Computed values

| Compound | Symmetry | Theory | Remark | Energy of mixing ΔE_mix (reference states: Mg5HgO6 and Zn5HgO6, both in space group C2/m) [meV atom⁻¹] |
|---|---|---|---|---|
| Hg1 Mg4 O6 Zn1 | C2/m | r2SCAN+D3(BJ)-ATM | doubtful: the cell and its end members may not have kept one structure | -3.183 |